Computed values

(111)-oriented silicon in which every top surface atom carries one H atom, etch step (*Si)GeH2F + HF(g) + H2O(g) → *SiH + GeH2F2(g) + H2O(g) (HF breaking the last Ge-Si back bond, with H2O as the proton's relay), 1.15 nm² cell
functional: HSE06-D3(BJ)//r²SCAN+rVV10
remark: not checked against measurements
simultaneous adsorption energy of both reactant molecules (below zero when bound): -0.91 eV
ΔE (separated reactants → separated products): 0.03 eV
energy of the adsorbed products relative to the separated reactants: -0.44 eV
total desorption energy of the two gaseous products: 0.47 eV

bulk Rh in Fm-3m, etch reaction Rh(s) + 2 HCl(g) + PMe3(g) → RhCl2(PMe3)(g) + H2(g)
functional: r²SCAN+rVV10
ΔE_overall per atom removed: -0.03 eV

IGZO (InGaZnO4) in P2/m, Al_Ga–N_O, with its cations ordered, in its lowest form at each charge
functional: DFT-r2SCAN
remark: the pair may not be bound; its two charges lie on unlike sites or axes; not checked against measurements
acceptor level (−/0) above Ev: 1.40 eV
pressure coefficient of the (0/-1) transition level relative to the valence band maximum: -5 meV/GPa
shift per unit pressure of the (0/-1) trap depth measured from the conduction band edge, EC − ET: 25 meV/GPa

Cl2(ads) on dehydrated amorphous SiO2, 1.4 free OH per 100 Å², strained Si exposed, coverage 0.69 per nm², intact
functional: HSE06-D3//r²SCAN+rVV10
remark: the same calculation in r2SCAN+rVV10 missed its lab check; one small patch, and a learned potential made the glass; the surface is metastable, as it has a lower form
binding energy to the surface (negative if bound): -0.39 eV

the reaction N2H4* + Br* → NH2NH* + HBr* on Mo(321)
functional: RPBE//rev-vdW-DF2
remark: a lower path, on which other bonds change too, may exist
reaction barrier referenced to the separately adsorbed reactants: 2.16 eV

the reaction Ru(PhEt)(chd)* → Ru(PhEt)* + chd* on Ru(0001) precovered with 1.3 PhEt per nm², 1.59 nm² cell, PhEt: ethylbenzene, chd: 1,3-cyclohexadiene
functional: rev-vdW-DF2
remark: this method missed its lab check on clean surfaces' barriers; the path may rise further; only an estimate, as no saddle converged
forward activation barrier from the adsorbed reactant: 0.87 eV

ligand substitution in aqueous medium ([Hf(OH)4(H2O)2] + H⁺ + CH3O3S⁻ ⇄ [Hf(CH3O3S)(OH)3(H2O)2] + H2O), ligand, in any protonation state: methanesulfonate
functional: PBE0-D3(BJ)/SMD//B3LYP-D4 with 12 explicit outer waters
remark: not checked against measurements, and ωB97M-V/SMD's mean absolute error on binding constants is 1.8 log units
logarithm of the equilibrium constant (log_10 K) at 25 °C: 5.1

W(110) with adsorbed CH3CHCH
functional: RPBE//rev-vdW-DF2
remark: the same calculation in rev-vdW-DF2 missed its lab check; some starts fell apart, so it may be short-lived
reaction energy of formation from gaseous CH4 and gaseous H2: 2.17 eV

Sc-doped wurtzite GaN with Sc on 8.33% of cation sites, (0001) film at 0% biaxial strain, one quasi-random Ga44Sc4N48 cell
functional: DFT-r2SCAN
remark: the same calculation in r2SCAN+rVV10 missed its lab check
high-frequency relative permittivity ε∞ perpendicular to c: 5.48
ε∞ (E ∥ c): 5.64

interstitial H in amorphous In-Ga-Zn oxide (In:Ga:Zn = 2:1:1), mean over sites
functional: DFT-HSE06
remark: a learned potential made the glass; not checked against measurements; only 8 of 32 sites gave a value; in r2SCAN it would probably ionise first at some sites; a larger cell would probably lower r2SCAN's barrier at most sites
min. single-hop energy barrier for hydroxyl formation from H bound to metal, charge state -1: 1.15 eV

amorphous HfO2 with 6.7 OH groups/nm², O atom (in Cl4MoO; bonded to Mo) of reacted MoOCl4 (split into Cl3MoO (on O) and Cl (on Hf)), coverage 0.84 per nm²
functional: r²SCAN on r²SCAN+rVV10 geometries
remark: one small patch, and a learned potential made the glass; other products may be lower
Bader charge on O in the ground state: -0.71 e

e + Al(PH3) → PH3+ + Al- + e (ion-pair production, gas phase)
functional: r²SCAN-D4//ωB97X-D3(BJ)
remark: not checked against measurements
0 K thermochemical threshold energy: 9.55 eV